DFT results

SrBiF5 (Pbcm); HSE06; calculated band gap: 6.9 eV
Rb2SiTe2Se (C2/m); HSE06; calculated band gap: 2.3 eV
BaIn2Sb4 (Pnma); HSE06; calculated band gap: 0.6 eV [lab value: band gap = 0.1 eV (approximate)]
ZrTiTe3 (Cmc2_1); HSE06; calculated band gap: 0.1 eV
Pa3Pu2O9 (I-4m2); HSE06; calculated band gap: 0.0 eV
TiIBr (Pmn2_1); HSE06; calculated band gap: 2.5 eV
Fe4GeO8 (C2/m); HSE06; calculated band gap: 3.5 eV
Li2NpPuBr8 (P-1); HSE06; calculated band gap: 2.6 eV